formula & space group & system & functional & WF [eV] \\
\hline
Fe3Co2 & P4/mmm & (110) surface, 4.0 Å film & DFT-HSE06 & 4.59 \\